Computed values

## (101)-oriented α-cristobalite SiO₂ with a single-silanol surface concentration of 4.9 × 10¹⁴ cm⁻², surface O atom (bonded to Si, and to Zr of the adsorbate; 0.3 Å below the adsorbate-free surface's top heavy atom) beside the adsorbed product of the step O-Zr(NMe2)3* + NH3 → O-Zr(NH2)(NMe2)2* + HNMe2 (earlier: Zr(NMe2)4 binds at O-H and loses NMe2 as HNMe2), surface coverage 0.61 nm⁻²
r2SCAN on r2SCAN+rVV10 geometries results
remark: the product may have lower forms
O Bader charge (ground state): -1.50 e
q_Bader(O) with the core hole (hole charge included): -0.85 e